First-principles data

With LAK, we obtain for ZnCdSn2O6 (R3) (remark: doubtful: it includes the strain energy of another functional's geometry) a mixing energy relative to CdSnO3 and ZnSnO3 in the R3c structure of 16.67 meV atom⁻¹.